First-principles data

Zr4AgAl3 in #47 was studied in GGA-PBEsol, where its bulk elastic modulus equals 112 GPa.
Within r²SCAN+SOC, BaAuPb3 in #107 is found to have a volume of 31.7 Å3/atom.
Within r²SCAN, Au4SnGe3As4 in #1 is found to have a volumetric mass density of 8.713 g/cm³, a mean distance to the closest neighbouring atom of 2.487 angstrom, a length of lattice vector a of 6.329 angstrom, a b lattice parameter of 6.479 angstrom, a lattice constant c of 7.606 angstrom and an average distance from Sn to its 4 nearest neighbors of 2.632 angstrom.
SnSi3 in R3m was studied in HSE, where its calculated Eg^dir equals 0.976 eV.